Computed values

| crystal | space group | system | method | remark | result | measured |
|---|---|---|---|---|---|---|
| WPdSi | Pnma | -1% biaxial strain in the (001) plane | PET-MAD-S 1.6 (machine-learned potential) | doubtful: it relaxed to a cell whose proportions differ from the given one's by over 8% | atomic volume 14 Å³ per atom | - |
| Fe-Pt-Ni compound FePt2Ni9 | Cmmm | +4.5% biaxial strain parallel to (001) | SevenNet-0 (machine-learned potential) | - | atomic volume 12 Å³ per atom | - |
| SnGe6C | P3m1 | - | PBE | - | D(E) averaged from about 0.2 eV below to about 0.2 eV above E_F 0.181 states/eV per atom | - |
| Ni-Au-In compound Ni2AuIn3 | Cccm | - | LDA | - | computed band gap 0.0 eV | - |
| FeS (iron sulfide) | P63/mmc | - | PET-OMat-S (machine-learned potential) | - | ΔE_f -0.3 eV atom⁻¹ | FeS (troilite, P-62c): formation enthalpy -100 kJ/mol (298.15 K) |
| ZrVN2 (zirconium vanadium nitride) | P-3m1 | -3% biaxial strain parallel to (0001) | PBEsol | - | minimum optical phonon frequency ω_min at the Γ point (imaginary modes negative) 195.0 cm^-1 | - |
| CrSe2 | P-3m1 | +3% biaxial strain in the (0001) plane, other dimensions held | r²SCAN | - | D(E) averaged from about 0.2 eV below to about 0.2 eV above E_F 0.520 states/eV per atom; average band velocity magnitude at E_F 4.580 10⁵ m/s; spin polarization ratio near the Fermi energy 47.27 %; largest local spin magnetic moment μ_spin 2.914 μB | - |
| beta1-ThK2F6 | - | - | r²SCAN | - | a-axis length 6.561 Å; c-axis length 3.818 Å; crystal density 4.949 g/cm3; mean distance to the closest neighbouring atom 2.406 Å | a = 6.579, c = 3.824 Å (β1), density 4910 kg/m³ (hexagonal) |
| CuSn8Sb (copper tin antimonide) | C222 | - | PBE | - | atomic volume 28 Å³ per atom | - |
| Fe-Ir-Mn compound FeIrMn2 | Fm-3m | - | SevenNet-0 (machine-learned potential) | - | atomic volume 13 Å³ per atom | - |
| TiCr2Ta3C6 (titanium chromium tantalum carbide) | P3 | - | PBE | - | D(E) averaged from about 0.4 eV below to about 0.4 eV above E_F 0.498 states/eV per atom | - |
| TiHfGe2O8 | I-42m | - | PBEsol | - | crystal density 6.856 g/cm3; mean distance to the closest neighbouring atom 1.872 Å; a-axis length 4.757 Å; c-axis length 10.70 Å; mean bond length between the Ge site and its 4 nearest neighbours 1.889 Å | - |